{"compound": "ZrTiSe4", "space_group": "P2/m, monoclinic", "method": "r2SCAN+rVV10", "unit cell dimension a [Å]": 6.112, "lattice parameter b [Å]": 3.674, "c-axis length [Å]": 6.369}
{"compound": "Co2NiB (110) surface", "space_group": "I-4, tetragonal", "system": "slab thickness = 11.8 Å", "method": "HISS", "remark": "doubtful: it includes the strain energy of another functional's geometry", "surface energy σ [J m⁻²]": 2.0}